Na₂O (sodium monoxide) [P6₃mc] was studied in GGA-PBEsol, where its total energy with respect to the R-3m structure equals 11.80 meV/atom.

HfSTe [P2/m] was studied in rMS-RPBEl (remark: doubtful: it includes the strain energy of another functional's geometry), where its total energy with respect to the R-3m structure equals 10.96 meV/atom.